Relaxed structures from a DFT study of interstitial Si at the 90° Shockley partial in Si (Fd-3m)

They can include metastable forms and reference structures, such as a clean host or a free molecule. Learned potentials proposed many of the starting structures, and made any amorphous part.

The defect in the dipole's cell (Si577, charge -1, net moment 0.9 μB), relaxed in r2SCAN:
577
Lattice="18.8433 -18.9121 -0.0004 21.0148 18.9121 -0.0003 0 0 15.3992" pbc="T T T"
Si 16.454 -12.992 0.039
Si 23.085 -12.993 0.044
Si 18.669 -12.206 0.036
Si 25.257 -12.161 0.039
Si 11.927 -9.853 0.024
Si 7.479 -6.656 0.045
Si 9.707 -5.786 0.043
Si 30.7 3.359 0.049
Si 30.716 5.781 0.026
Si 32.946 6.659 0.035
Si 28.499 9.858 0.024
Si 15.167 12.174 0.028
Si 21.759 12.211 0.034
Si 17.345 12.997 0.036
Si 23.975 12.999 0.043
Si 21.013 -16.152 0.095
Si 16.554 -15.352 0.079
Si 9.699 -3.371 0.064
Si 31.755 -2.87 0.098
Si 5.073 -2.747 0.102
Si 35.356 2.757 0.081
Si 8.655 2.899 0.127
Si 4.345 3.567 0.099
Si 17.249 15.347 0.087
Si 23.877 15.358 0.084
Si 19.423 16.161 0.088
Si 37.95 -0.394 0.166
Si 2.491 0.403 0.183
Si 35.687 0.4 0.212
Si 4.748 -0.391 0.254
Si 31.276 -0.59 0.457
Si 9.101 0.621 0.528
Si 29.005 -0.613 1.45
Si 11.367 0.629 1.426
Si 15.741 -0.399 1.697
Si 26.407 -3.592 1.831
Si 13.146 -3.476 1.824
Si 19.871 -3.549 1.842
Si 28.622 -2.9 1.812
Si 15.441 -2.743 1.823
Si 22.099 -2.741 1.843
Si 22.319 -0.388 1.814
Si 17.996 0.394 1.768
Si 24.538 0.422 1.807
Si 18.292 2.742 1.821
Si 24.947 2.757 1.847
Si 11.784 2.911 1.784
Si 27.25 3.494 1.846
Si 13.999 3.596 1.804
Si 20.525 3.551 1.837
Si 14.061 5.935 1.845
Si 15.287 -9.843 1.924
Si 21.942 -9.846 1.921
Si 28.521 -9.8 1.872
Si 17.517 -9.06 1.917
Si 24.137 -9.04 1.913
Si 30.736 -6.797 1.874
Si 17.544 -6.698 1.879
Si 24.149 -6.697 1.878
Si 13.08 -5.856 1.877
Si 19.772 -5.906 1.876
Si 26.356 -5.93 1.859
Si 20.641 5.908 1.87
Si 27.334 5.869 1.886
Si 29.596 6.623 1.943
Si 16.267 6.704 1.866
Si 22.873 6.702 1.88
Si 9.691 6.797 1.864
Si 16.285 9.049 1.904
Si 29.612 9.029 1.949
Si 22.906 9.063 1.916
Si 11.907 9.801 1.873
Si 25.137 9.847 1.926
Si 18.483 9.851 1.915
Si 17.699 -16.142 2.01
Si 19.896 -15.35 2.011
Si 13.088 -13.022 1.965
Si 19.787 -12.995 1.966
Si 15.314 -12.214 1.957
Si 21.985 -12.2 1.963
Si 10.813 -9.027 1.95
Si 10.826 -6.623 1.955
Si 32.91 -5.972 1.956
Si 6.324 -5.885 1.975
Si 32.844 -3.636 2.015
Si 6.252 -3.513 2.013
Si 34.982 -2.761 2.014
Si 8.472 -2.647 2.025
Si 31.949 2.653 2.002
Si 5.447 2.769 2.033
Si 34.174 3.517 1.996
Si 7.575 3.662 2.039
Si 7.512 5.992 1.969
Si 18.445 12.205 1.955
Si 25.114 12.217 1.961
Si 20.643 13.002 1.963
Si 20.539 15.358 2.006
Si 22.737 16.152 2.015
Si 1.416 -0.4 2.097
Si 39.02 0.409 2.086
Si 34.603 -0.415 2.154
Si 5.821 0.423 2.199
Si 32.308 0.309 2.331
Si 8.098 -0.309 2.386
Si 12.378 -0.304 3.423
Si 28.026 0.317 3.462
Si 25.724 -0.393 3.635
Si 14.668 0.405 3.597
Si 25.402 -2.737 3.745
Si 12.025 -2.646 3.74
Si 19.047 -0.402 3.714
Si 21.282 0.416 3.738
Si 15.005 2.749 3.723
Si 17.227 3.538 3.749
Si 10.781 3.758 3.736
Si 18.634 -9.843 3.846
Si 25.225 -9.823 3.842
Si 14.164 -9.051 3.845
Si 20.848 -9.049 3.84
Si 27.422 -9.049 3.799
Si 14.19 -6.671 3.807
Si 20.872 -6.691 3.803
Si 27.418 -6.73 3.786
Si 29.638 -6.052 3.783
Si 16.44 -5.906 3.799
Si 23.086 -5.887 3.798
Si 29.64 -3.747 3.752
Si 16.537 -3.545 3.757
Si 23.181 -3.531 3.764
Si 18.79 -2.753 3.763
Si 28.389 2.66 3.752
Si 21.602 2.762 3.766
Si 23.86 3.559 3.776
Si 17.333 5.895 3.786
Si 23.974 5.918 3.807
Si 10.786 6.063 3.777
Si 13.006 6.738 3.776
Si 19.548 6.697 3.799
Si 26.227 6.683 3.816
Si 13.006 9.057 3.799
Si 19.579 9.055 3.834
Si 15.201 9.839 3.832
Si 21.794 9.849 3.845
Si 21.018 -16.15 3.941
Si 16.557 -15.349 3.925
Si 16.456 -12.99 3.887
Si 23.088 -12.99 3.893
Si 18.672 -12.202 3.884
Si 25.26 -12.157 3.888
Si 11.927 -9.851 3.874
Si 7.479 -6.655 3.894
Si 9.706 -5.787 3.891
Si 9.699 -3.371 3.914
Si 5.075 -2.746 3.949
Si 35.359 2.757 3.932
Si 30.724 3.378 3.898
Si 4.349 3.57 3.946
Si 30.718 5.795 3.881
Si 32.948 6.662 3.886
Si 26.26 9.061 3.85
Si 28.498 9.858 3.873
Si 15.167 12.175 3.875
Si 21.761 12.209 3.881
Si 17.344 13.002 3.883
Si 23.976 12.998 3.89
Si 17.243 15.355 3.93
Si 23.88 15.357 3.93
Si 19.421 16.161 3.935
Si 31.769 -2.883 3.962
Si 37.946 -0.393 4.013
Si 2.505 0.406 4.018
Si 8.654 2.899 3.978
Si 4.755 -0.39 4.096
Si 35.68 0.399 4.056
Si 31.32 -0.605 4.349
Si 9.097 0.621 4.38
Si 29.062 -0.61 5.311
Si 11.363 0.628 5.277
Si 15.732 -0.398 5.552
Si 22.406 -0.384 5.631
Si 17.983 0.397 5.626
Si 24.672 0.408 5.591
Si 11.783 2.91 5.635
Si 28.522 -9.795 5.721
Si 30.737 -6.783 5.718
Si 17.551 -6.693 5.727
Si 24.158 -6.689 5.726
Si 13.08 -5.854 5.727
Si 19.782 -5.9 5.723
Si 26.364 -5.918 5.706
Si 26.423 -3.579 5.673
Si 13.144 -3.476 5.674
Si 19.887 -3.542 5.688
Si 28.641 -2.893 5.653
Si 15.438 -2.743 5.675
Si 22.119 -2.732 5.684
Si 18.288 2.744 5.674
Si 24.976 2.753 5.688
Si 27.276 3.485 5.69
Si 13.998 3.595 5.656
Si 20.522 3.554 5.692
Si 14.06 5.934 5.697
Si 20.638 5.911 5.723
Si 27.344 5.865 5.733
Si 16.267 6.702 5.715
Si 22.87 6.705 5.736
Si 9.691 6.8 5.714
Si 11.906 9.812 5.72
Si 13.094 -13.014 5.816
Si 19.794 -12.989 5.814
Si 15.321 -12.208 5.807
Si 21.99 -12.194 5.811
Si 15.292 -9.838 5.773
Si 21.947 -9.841 5.769
Si 17.523 -9.054 5.766
Si 10.814 -9.023 5.8
Si 24.143 -9.033 5.762
Si 10.826 -6.62 5.805
Si 32.918 -5.977 5.809
Si 6.322 -5.881 5.822
Si 34.186 3.527 5.847
Si 7.513 5.995 5.819
Si 29.6 6.634 5.796
Si 16.287 9.047 5.751
Si 29.612 9.037 5.8
Si 22.905 9.066 5.768
Si 18.485 9.85 5.762
Si 25.135 9.852 5.778
Si 18.449 12.203 5.798
Si 25.112 12.222 5.812
Si 20.647 13 5.809
Si 20.545 15.355 5.848
Si 17.709 -16.138 5.854
Si 19.904 -15.344 5.857
Si 32.859 -3.645 5.872
Si 6.251 -3.51 5.862
Si 34.993 -2.758 5.866
Si 8.471 -2.646 5.874
Si 1.443 -0.398 5.93
Si 39.063 0.417 5.906
Si 31.963 2.662 5.856
Si 5.445 2.77 5.883
Si 7.574 3.663 5.89
Si 22.742 16.151 5.86
Si 34.633 -0.409 6.015
Si 5.814 0.423 6.05
Si 8.092 -0.309 6.238
Si 32.343 0.321 6.203
Si 12.372 -0.305 7.274
Si 28.067 0.315 7.334
Si 14.661 0.406 7.449
Si 19.078 -0.401 7.546
Si 25.761 -0.393 7.49
Si 27.424 -9.042 7.648
Si 27.423 -6.721 7.634
Si 29.644 -6.042 7.633
Si 16.445 -5.901 7.646
Si 23.093 -5.881 7.646
Si 29.65 -3.735 7.601
Si 16.544 -3.541 7.604
Si 23.192 -3.525 7.61
Si 18.8 -2.75 7.607
Si 25.415 -2.734 7.592
Si 12.022 -2.646 7.59
Si 21.331 0.411 7.558
Si 15.003 2.748 7.573
Si 28.407 2.664 7.609
Si 21.617 2.76 7.61
Si 17.224 3.541 7.6
Si 23.878 3.548 7.62
Si 10.78 3.759 7.586
Si 17.331 5.898 7.638
Si 10.785 6.065 7.627
Si 13.004 6.744 7.626
Si 19.546 6.7 7.65
Si 13.004 9.067 7.648
Si 16.469 -12.979 7.735
Si 23.088 -12.988 7.743
Si 18.682 -12.195 7.732
Si 25.26 -12.154 7.738
Si 11.932 -9.842 7.723
Si 18.641 -9.836 7.695
Si 25.227 -9.819 7.691
Si 14.169 -9.045 7.694
Si 20.854 -9.044 7.689
Si 14.194 -6.666 7.655
Si 20.879 -6.686 7.652
Si 7.476 -6.647 7.742
Si 9.706 -5.784 7.741
Si 30.741 3.395 7.747
Si 30.726 5.81 7.731
Si 23.982 5.911 7.654
Si 26.234 6.68 7.663
Si 32.957 6.673 7.736
Si 19.578 9.057 7.684
Si 26.261 9.06 7.697
Si 15.205 9.832 7.681
Si 21.793 9.853 7.697
Si 28.495 9.871 7.719
Si 15.177 12.164 7.722
Si 21.76 12.212 7.732
Si 17.353 12.993 7.729
Si 23.975 13.001 7.742
Si 21.015 -16.149 7.792
Si 16.576 -15.337 7.773
Si 9.697 -3.369 7.764
Si 31.785 -2.878 7.813
Si 5.074 -2.746 7.8
Si 38.023 -0.388 7.83
Si 35.802 0.427 7.846
Si 35.384 2.773 7.777
Si 8.653 2.9 7.827
Si 4.347 3.571 7.797
Si 17.261 15.343 7.771
Si 23.878 15.36 7.782
Si 19.436 16.159 7.778
Si 2.493 0.405 7.875
Si 4.748 -0.39 7.951
Si 31.369 -0.595 8.22
Si 9.094 0.621 8.23
Si 11.361 0.629 9.129
Si 29.097 -0.603 9.204
Si 15.742 -0.398 9.393
Si 24.674 0.403 9.436
Si 26.423 -3.575 9.526
Si 13.147 -3.473 9.522
Si 19.889 -3.54 9.535
Si 28.641 -2.882 9.5
Si 15.443 -2.741 9.521
Si 22.123 -2.733 9.531
Si 22.408 -0.386 9.477
Si 17.999 0.396 9.46
Si 18.293 2.744 9.519
Si 24.985 2.747 9.539
Si 11.782 2.91 9.485
Si 27.286 3.484 9.546
Si 13.997 3.596 9.505
Si 20.527 3.552 9.535
Si 14.059 5.935 9.545
Si 15.3 -9.827 9.623
Si 21.947 -9.84 9.619
Si 28.522 -9.792 9.571
Si 10.817 -9.016 9.65
Si 17.529 -9.048 9.614
Si 24.143 -9.032 9.611
Si 30.735 -6.77 9.574
Si 17.555 -6.688 9.576
Si 24.159 -6.687 9.576
Si 13.083 -5.851 9.576
Si 19.784 -5.897 9.571
Si 26.366 -5.915 9.556
Si 20.64 5.91 9.57
Si 27.353 5.869 9.582
Si 16.266 6.704 9.567
Si 22.873 6.702 9.581
Si 29.6 6.661 9.635
Si 9.691 6.802 9.563
Si 16.286 9.049 9.605
Si 22.906 9.064 9.617
Si 29.61 9.054 9.642
Si 11.904 9.821 9.573
Si 25.137 9.85 9.627
Si 18.485 9.85 9.614
Si 17.705 -16.138 9.71
Si 19.901 -15.346 9.71
Si 13.115 -12.99 9.664
Si 19.792 -12.99 9.666
Si 15.337 -12.194 9.654
Si 21.989 -12.194 9.662
Si 10.828 -6.616 9.653
Si 32.927 -5.99 9.653
Si 6.322 -5.883 9.676
Si 32.879 -3.663 9.708
Si 6.249 -3.511 9.714
Si 35.014 -2.77 9.7
Si 8.469 -2.647 9.725
Si 32.003 2.704 9.692
Si 5.444 2.771 9.733
Si 34.216 3.556 9.695
Si 7.573 3.664 9.739
Si 7.513 5.995 9.669
Si 18.449 12.203 9.651
Si 25.112 12.22 9.662
Si 20.646 13.003 9.663
Si 20.545 15.359 9.703
Si 22.741 16.154 9.714
Si 1.428 -0.397 9.796
Si 34.804 -0.403 9.773
Si 39.04 0.414 9.781
Si 5.812 0.423 9.902
Si 32.616 0.401 9.884
Si 8.091 -0.309 10.088
Si 12.378 -0.304 11.122
Si 28.002 0.299 11.187
Si 14.669 0.405 11.294
Si 12.025 -2.645 11.44
Si 19.071 -0.4 11.391
Si 25.711 -0.411 11.363
Si 21.317 0.412 11.397
Si 15.005 2.748 11.421
Si 17.227 3.539 11.447
Si 10.78 3.759 11.435
Si 18.635 -9.841 11.545
Si 25.227 -9.819 11.541
Si 14.177 -9.033 11.544
Si 20.848 -9.05 11.539
Si 27.425 -9.039 11.498
Si 14.199 -6.659 11.506
Si 20.871 -6.692 11.501
Si 27.422 -6.716 11.487
Si 29.641 -6.015 11.489
Si 16.449 -5.897 11.496
Si 23.083 -5.891 11.496
Si 29.64 -3.698 11.456
Si 16.545 -3.538 11.452
Si 23.179 -3.536 11.462
Si 25.402 -2.756 11.451
Si 18.801 -2.749 11.454
Si 28.441 2.661 11.475
Si 21.613 2.76 11.456
Si 23.873 3.548 11.462
Si 17.333 5.895 11.487
Si 23.981 5.91 11.5
Si 30.753 5.858 11.55
Si 10.785 6.065 11.476
Si 13.004 6.742 11.474
Si 19.548 6.698 11.498
Si 26.234 6.678 11.508
Si 13.005 9.063 11.495
Si 19.578 9.056 11.535
Si 26.262 9.058 11.547
Si 15.203 9.837 11.536
Si 21.793 9.851 11.545
Si 21.014 -16.15 11.645
Si 16.564 -15.346 11.628
Si 16.461 -12.985 11.589
Si 23.088 -12.989 11.593
Si 18.675 -12.2 11.585
Si 25.261 -12.153 11.587
Si 11.943 -9.826 11.574
Si 7.479 -6.653 11.595
Si 9.707 -5.785 11.592
Si 9.698 -3.37 11.614
Si 31.795 -2.895 11.635
Si 35.367 2.769 11.641
Si 30.753 3.451 11.581
Si 4.347 3.571 11.648
Si 32.977 6.7 11.583
Si 28.498 9.862 11.575
Si 15.172 12.171 11.581
Si 21.76 12.211 11.583
Si 17.35 12.994 11.581
Si 23.975 12.999 11.592
Si 17.259 15.344 11.623
Si 23.877 15.359 11.634
Si 19.432 16.162 11.636
Si 5.072 -2.746 11.652
Si 37.977 -0.389 11.717
Si 2.492 0.405 11.732
Si 35.73 0.412 11.748
Si 8.653 2.9 11.677
Si 31.715 -0.571 11.774
Si 4.747 -0.39 11.803
Si 9.096 0.621 12.08
Si 30.141 0.773 12.699
Si 11.364 0.628 12.977
Si 15.742 -0.398 13.244
Si 28.568 -0.705 13.312
Si 22.372 -0.387 13.323
Si 17.998 0.395 13.31
Si 24.619 0.408 13.297
Si 11.783 2.91 13.334
Si 28.521 -9.794 13.419
Si 30.734 -6.78 13.416
Si 17.551 -6.692 13.426
Si 24.129 -6.716 13.428
Si 26.33 -5.96 13.412
Si 13.082 -5.853 13.427
Si 19.78 -5.902 13.422
Si 26.368 -3.635 13.391
Si 13.147 -3.474 13.373
Si 19.882 -3.544 13.385
Si 28.586 -3.001 13.396
Si 15.443 -2.742 13.371
Si 22.112 -2.737 13.382
Si 18.292 2.743 13.369
Si 24.968 2.747 13.384
Si 27.271 3.48 13.386
Si 13.999 3.595 13.354
Si 20.526 3.55 13.384
Si 14.06 5.934 13.394
Si 20.64 5.909 13.419
Si 27.352 5.861 13.424
Si 16.267 6.703 13.416
Si 22.872 6.701 13.428
Si 9.691 6.801 13.412
Si 11.905 9.814 13.416
Si 13.099 -13.002 13.513
Si 19.786 -12.997 13.516
Si 15.323 -12.202 13.507
Si 21.982 -12.205 13.512
Si 21.935 -9.854 13.47
Si 15.295 -9.833 13.473
Si 17.524 -9.053 13.466
Si 24.128 -9.053 13.463
Si 10.816 -9.021 13.501
Si 10.827 -6.619 13.505
Si 32.913 -5.972 13.508
Si 6.323 -5.884 13.526
Si 31.932 2.664 13.543
Si 7.512 5.995 13.519
Si 29.611 6.631 13.484
Si 16.286 9.047 13.455
Si 29.614 9.033 13.499
Si 22.906 9.064 13.465
Si 25.137 9.849 13.476
Si 18.484 9.852 13.464
Si 18.447 12.206 13.504
Si 25.112 12.22 13.512
Si 20.644 13.002 13.513
Si 17.699 -16.142 13.562
Si 19.896 -15.351 13.562
Si 32.858 -3.635 13.569
Si 6.251 -3.512 13.564
Si 35.005 -2.783 13.559
Si 8.471 -2.646 13.575
Si 39.033 0.411 13.643
Si 5.445 2.77 13.583
Si 34.179 3.538 13.55
Si 7.573 3.663 13.59
Si 20.541 15.358 13.556
Si 22.738 16.152 13.566
Si 1.423 -0.399 13.65
Si 34.67 -0.439 13.687
Si 5.813 0.423 13.753
Si 8.092 -0.309 13.938
Si 32.408 0.327 13.906
Si 12.379 -0.305 14.971
Si 14.671 0.405 15.145
Si 19.064 -0.402 15.246
Si 27.72 0.339 15.188
Si 27.418 -9.056 15.35
Si 27.41 -6.738 15.338
Si 29.635 -6.076 15.341
Si 16.442 -5.905 15.347
Si 29.64 -3.776 15.332
Si 16.54 -3.543 15.304
Si 23.153 -3.549 15.319
Si 18.796 -2.753 15.307
Si 25.365 -2.766 15.31
Si 12.025 -2.646 15.289
Si 25.523 -0.412 15.279
Si 21.308 0.412 15.259
Si 28.349 2.648 15.315
Si 15.006 2.748 15.271
Si 21.608 2.759 15.308
Si 17.228 3.538 15.298
Si 23.867 3.551 15.313
Si 10.781 3.759 15.284
Si 17.333 5.895 15.337
Si 23.979 5.912 15.349
Si 10.786 6.065 15.325
Si 13.005 6.741 15.323
Si 19.548 6.698 15.348
Si 13.004 9.063 15.343
Si 18.63 -9.847 15.396
Si 25.22 -9.828 15.392
Si 14.164 -9.051 15.394
Si 20.843 -9.056 15.39
Si 14.191 -6.671 15.356
Si 20.861 -6.7 15.355
Si 23.07 -5.901 15.35
Si 26.234 6.675 15.355
Si 19.578 9.056 15.385
Si 26.262 9.056 15.395
Si 15.201 9.839 15.383
Si 21.793 9.851 15.395
